DFT results

crystal  space group  case  theory  result
rhombohedral Zr2GeSi3N8  R-3m  -  revPBE  volume 10.6 Å³/atom
monoclinic W2S3Se  Cm  2D form, 2 layers  HSE06@PBE  theoretical band gap 1.87 eV
rhombohedral GeSi7  R3m  gallium substitutional on silicon (site 6 of 7), 1 in 28  PBE  substitution energy 0.63 eV
rhombohedral PtTe  R-3m  2D form, 4 layers  r²SCAN+rVV10  cleavage energy 0.66 J/m2